Computed values

When Ta4TiS10 (space group R3m) is calculated with DFT (r2SCAN), the shear elastic modulus is 23 GPa and the modulus of elasticity is 58 GPa.
We ran r²SCAN+rVV10 on PtSe2 (space group R-3m) and found that its shear elastic modulus is 22 GPa and its modulus of elasticity is 57 GPa.
When SnGa2Ta5 (space group Fmmm) is calculated with DFT (r2SCAN), the shear elastic modulus is 88 GPa and the modulus of elasticity is 228 GPa.
When In2Ag2SiS6 (space group Cc) is calculated with DFT (r2SCAN), the shear elastic modulus is 18 GPa and the modulus of elasticity is 46 GPa.